DFT (LDA) predicts that CoNiB₂ [No. 38] (remark: doubtful: it includes the strain energy of another functional's geometry) has a ΔHf of -0.4 eV atom⁻¹. PET-OMat-S (machine-learned potential) gives CuAgB2S2Se2 [C2] (-1.6% biaxial strain in the (010) plane) an average volume per atom of 17 Å³ per atom. DFT-PBEsol gives MgBeGe₂P₄ [No. 82] (remark: doubtful) an effective mass of electrons of 0.41 m0. WC gives BaCaZn2Ag2 [P-3m1] a DOS within ~0.2 eV of EF of 0.616 states/eV per atom.